Relaxed structures from a DFT study of Ir on In's site in InAlP2 (P-4m2)

They can include metastable forms and reference structures, such as a clean host or a free molecule. Learned potentials proposed many of the starting structures, and made any amorphous part.

A periodic cell (Al12In11IrP24, charge -4), relaxed in DD-RSH-CAM:
48
Lattice="-4.0164 -8.0328 -5.6938 4.0164 -8.0328 5.6938 -8.0328 4.0164 5.6938" pbc="T T T"
Al -2.108 -10.043 -2.885
Al -5.919 -5.989 -2.906
Al -2.101 -5.985 -2.897
P -1.974 -12.069 -1.562
P -6.017 -8.01 -1.565
P -2.004 -8.01 -1.58
P -1.96 -3.967 -1.558
P -6.025 -3.992 -1.539
In -8.175 -4.001 -0.099
In -3.981 -12.072 -0.002
In -8.033 -8.028 0.001
In -4.002 -8.043 -0.018
In -0.027 -8.015 0.015
Ir -12.005 -3.991 0.011
In -3.986 -3.974 -0.02
In -0.019 -12.167 0.1
In -0.009 -3.856 0.105
P 0.007 -14.263 1.458
P -8.074 -5.991 1.542
P -4.037 -6.013 1.546
P 0.013 -1.749 1.454
P -4.023 -10.044 1.558
P 0.012 -10.026 1.559
P -0.013 -6 1.557
P -8.061 -2.024 1.553
P -3.992 -1.968 1.56
Al -6.066 -6.038 2.843
Al -6.03 -1.975 2.83
Al -1.902 -1.985 2.786
Al -6.047 -10.143 2.914
Al -1.997 -10.026 2.85
Al 2.002 -9.911 2.943
Al 1.988 -6.122 2.934
Al -2.015 -6.041 2.856
P -6.068 -8.052 4.141
P -6.031 -4.007 4.135
P -2.006 -4.015 4.135
P -6.258 -12.068 4.232
P -2.014 -8.031 4.175
P -6.049 0.024 4.151
P 2.279 -8.011 4.284
In 0.158 -8.01 5.609
In -4.048 -8.022 5.712
In -4.003 -4.026 5.715
P -4.028 -6.019 7.282
P 0.034 -6.046 7.253
P -4.039 -2.011 7.261
Al -1.982 -5.942 8.588

A periodic cell (Al12In11IrP24, net moment 2 μB), relaxed in DD-RSH-CAM:
48
Lattice="-4.0164 -8.0328 -5.6938 4.0164 -8.0328 5.6938 -8.0328 4.0164 5.6938" pbc="T T T"
Al -6.024 -6.071 -2.879
P -2.017 -12.031 -1.586
P -6.024 -4.048 -1.588
P -2.028 -4.035 -1.585
P -6.034 -8.036 -1.538
P -2.001 -8.032 -1.528
In -4.006 -12.048 -0.004
In -4.022 -8.047 0.019
In 0.012 -8.033 0.023
In -8.068 -4.024 -0.039
In -4.025 -4.019 -0.008
In -0.017 -3.924 -0.013
P 0.001 -14.293 1.456
P -8.032 -6.011 1.547
P -8.031 -2.022 1.535
P -4.026 -2.004 1.544
P -0.009 -1.769 1.455
P -4.028 -10.06 1.576
P 0.015 -10.09 1.551
P -4.013 -6.024 1.554
P 0.03 -5.976 1.554
Al -2.001 -10.053 2.845
Al -10.048 -5.978 2.821
Al -6.026 -6.024 2.849
Al -1.992 -6.02 2.839
Al -10.044 -2.051 2.818
Al -6.033 -2.005 2.843
Al -2.007 -1.966 2.816
Al -6.046 -10.068 2.878
P -6.02 -8.039 4.138
P -1.98 -8.033 4.13
P -6.028 -4.013 4.14
P -1.981 -3.993 4.104
P -6.036 0.009 4.136
P 2.148 -8.041 4.245
P -6.178 -12.047 4.251
In -8.035 -8.123 5.681
In -4 -8.034 5.688
In 0.045 -8.024 5.689
Ir 4.005 -8.032 5.69
In -3.996 -4.009 5.67
In -4.033 0.004 5.702
P -4.015 -6.016 7.233
P -4.012 -2.014 7.243
P -0.025 -6.016 7.255
Al -6.002 -6.012 8.558
Al -2.038 -5.994 8.567
Al -5.993 -2.028 8.569

A periodic cell (Al12In11IrP24), relaxed in DD-RSH-CAM:
48
Lattice="-4.0164 -8.0328 -5.6938 4.0164 -8.0328 5.6938 -8.0328 4.0164 5.6938" pbc="T T T"
P -4.003 -6.271 -4.178
Al -2.02 -9.995 -2.822
Al -6.015 -6.062 -2.836
Al -2.013 -6.06 -2.817
P -1.993 -12.051 -1.567
P -2.036 -4.013 -1.557
P -6.038 -8.027 -1.508
P -2.004 -8.032 -1.483
P -6.075 -4.041 -1.55
In -3.989 -12.062 0.005
In -8.176 -4.021 -0.036
In -4.049 -4.009 0.009
In -0.016 -3.888 0.017
In -4.031 -8.047 0.053
P -8.061 -2.019 1.534
P 0.011 -1.738 1.496
P -4.022 -10.078 1.595
P 0.02 -10.093 1.558
P -8.066 -6.006 1.551
P -4.013 -6.018 1.577
P 0.037 -5.976 1.555
P -4.008 -1.992 1.557
Al -6.08 -10.072 2.837
Al -6.044 -6.029 2.841
Al -1.977 -6.019 2.843
Al -6.044 -1.999 2.827
Al -1.991 -1.952 2.845
Al -1.99 -10.064 2.855
P -6.023 -8.058 4.118
P -1.924 -8.039 4.126
P -6.034 -4.012 4.118
P -1.957 -3.992 4.104
P -6.068 0.023 4.112
P -6.307 -12.066 4.184
P 2.26 -8.046 4.168
In -3.979 -8.065 5.643
In -3.998 -4.007 5.633
In -8.012 -8.154 5.709
In 0.137 -8.032 5.674
Ir 3.993 -8.016 5.699
In -8.004 -4.017 5.728
In -4.067 0.033 5.679
P -4.016 -6.037 7.162
P -4.019 -1.998 7.185
P 0.005 -6.031 7.259
Al -5.973 -6.032 8.519
Al -2.059 -6.011 8.505
Al -5.97 -2.016 8.532

A periodic cell (Al12In11IrP24, charge -2), relaxed in DD-RSH-CAM:
48
Lattice="-4.0164 -8.0328 -5.6938 4.0164 -8.0328 5.6938 -8.0328 4.0164 5.6938" pbc="T T T"
P -3.882 -6.309 -4.234
Al -2.119 -9.991 -2.882
Al -5.907 -6.1 -2.92
P -1.987 -12.071 -1.603
P -6.023 -4.071 -1.591
P -6.048 -8.049 -1.533
P -1.987 -8.01 -1.544
P -2 -3.997 -1.542
In -8.146 -3.975 -0.099
In -8.074 -7.988 0.007
In -4.009 -8.033 -0.015
In -0.002 -8.036 0.036
In -4.028 -4.01 -0.007
In -0.038 -3.846 0.086
P -3.983 -10.053 1.518
P -0.002 -10.121 1.496
P -8.096 -5.958 1.54
P -8.031 -2.003 1.534
P -0.132 -1.736 1.525
P -4.025 -6.027 1.559
P 0.039 -5.991 1.572
P -4.037 -2.003 1.57
Al -1.982 -10.079 2.828
Al -5.997 -10.045 2.82
Al -1.989 -6.059 2.849
Al -6.068 -5.998 2.829
Al -10.04 -1.987 2.84
Al 1.982 -10.024 2.857
Al -6.049 -1.953 2.853
Al -2.022 -2.038 2.871
P -1.97 -8.068 4.143
P -6.029 -8.018 4.104
P -6.041 -3.986 4.135
P -6.234 -11.923 4.192
P 2.221 -8.139 4.23
P -1.999 -4.063 4.16
P -6.077 0.073 4.152
In -8.014 -8.214 5.709
In 0.132 -8.056 5.654
In -4.007 -8.021 5.671
In 0.051 -4.064 5.687
In -4.02 -4.014 5.696
Ir -8.012 3.977 5.69
P -4.032 -6.022 7.241
P -4.013 -1.991 7.228
P 0.024 -6.054 7.27
Al -2.036 -5.905 8.576
Al -5.976 -2.12 8.605

A periodic cell (Al12In11IrP24, charge -1, net moment 3 μB), relaxed in DD-RSH-CAM:
48
Lattice="-4.0164 -8.0328 -5.6938 4.0164 -8.0328 5.6938 -8.0328 4.0164 5.6938" pbc="T T T"
Al -2.047 -10.031 -2.891
Al -5.991 -6.037 -2.896
Al -2.052 -6.036 -2.894
P -2.001 -12.04 -1.572
P -6.024 -8.034 -1.569
P -2.01 -8.034 -1.568
P -6.035 -4.032 -1.57
P -2.006 -4.025 -1.574
In -4 -12.055 -0.001
In -0.002 -12.102 0.022
In -4.018 -8.048 -0.004
In -0.007 -8.034 0.004
In -8.094 -4.021 -0.046
In -4.016 -4.011 -0.017
In -0.007 -3.961 0.02
Ir -0.003 0 0.003
P -0.006 -14.206 1.441
P 0.001 -1.857 1.441
P -8.037 -6.015 1.543
P -4.014 -6.026 1.545
P -8.041 -2.023 1.543
P -4.014 -2.005 1.546
P -4.029 -10.051 1.571
P 0.014 -10.051 1.562
P 0.018 -6.013 1.558
Al -2.001 -10.044 2.847
Al -6.029 -6.029 2.843
Al -1.997 -6.028 2.844
Al -6.029 -2.005 2.836
Al -1.967 -1.992 2.798
Al -6.044 -10.081 2.893
Al 2.023 -10.002 2.891
Al 2.027 -6.059 2.889
P -6.028 -8.035 4.14
P -1.988 -8.032 4.146
P -6.027 -4.015 4.136
P -1.993 -4.004 4.12
P -6.036 0 4.136
P -6.189 -12.054 4.239
P 2.165 -8.028 4.243
In -4.011 -8.033 5.698
In 0.069 -8.024 5.677
In -4.003 -4.014 5.688
In -4.018 0.001 5.687
P -4.014 -2.008 7.247
P -4.017 -6.021 7.25
P -0.014 -6.024 7.258
Al -2.025 -5.989 8.58
